DFT results

When one HF molecule in densified form of amorphous SiO₂ (diffusion bottleneck of a single cell, in an Si6O6 ring, centered 1.8 Å from the closest atom of the guest-free glass, closest contact d(H–O) = 1.38 Å) is calculated with r²SCAN+rVV10 (remark: not checked against measurements; the glass is a bond-switching model), the barrier to permeation (highest point of the easiest path through the glass, relative to the free gas) is 1.01 eV, the barrier to diffusion (highest point of the easiest path through the glass, relative to the lowest site) is 1.50 eV and the zero-point correction to the barrier to permeation is 0.10 eV.